Simulation summary

At the transition-state theory on rev-vdW-DF2//r²SCAN+rVV10 level, the etch step CH2F2(g) → CH2 (on 2 O) + 2 F (each on 1 Ti), with the surface's Ti-O and Ti-O parted (CH2F2 breaking its C-F bond) on bare anatase TiO$_{2}$(001) (A = 1.28 nm² per surface cell) (remark: not checked against measurements; the surface is metastable, as it has a lower form) shows a log10 of the rate in s⁻¹ at which a free site reacts over the barrier with the gas at 1 Torr, 25 °C of -3.2, a log10 of the rate in s⁻¹ at which a free site reacts over the barrier with the gas at 1 Torr, 250 °C of -1.5, a log10 of the rate in s⁻¹ at which a free site reacts over the barrier with the gas at 1 Torr, 600 °C of -0.4, a log10 of the surface reaction rate constant in s⁻¹ at 25 °C, from the adsorbed state of 1.4, a log10 of the surface reaction rate constant in s⁻¹ at 250 °C, from the adsorbed state of 6.1 and a log10 of the surface reaction rate constant in s⁻¹ at 600 °C, from the adsorbed state of 8.7.